Calculated properties

## Mo2S2TeSe [R3m], 2 + 2 superlattice
PBE+D3(BJ) results
computed band gap: 0.22 eV

## B2CTe, sheet, bilayer, 0° twist, B atop Te
rev-vdW-DF2 results
computed band gap: 0.00 eV

## In2GaSe4 (indium gallium selenide), sheet, bilayer, one layer rotated by 180°, Se directly above Se
r2SCAN+D3(BJ) results
computed band gap: 0.00 eV

## HfZrPd2Sn2 [P-4m2], 1 + 1 superlattice
GW (G0W0@PBE) results
computed band gap: 0.70 eV

## tulameenite (CuPt2Fe)
r2SCAN meta-GGA results
remark: not the ground state
computed band gap: 0.00 eV

## WS2 (tungsten sulfide), sheet, parallel-stacked bilayer, S on top of S
HSEsol results
computed band gap: 2.25 eV

## Al4GaInP2As4 [Pmm2], SL with (m, n) = (2, 2)
DFT-LDA results
computed band gap: 1.29 eV

## CdZnC2O6 [R-3], SL with (m, n) = (1, 1)
PW91 results
computed band gap: 3.34 eV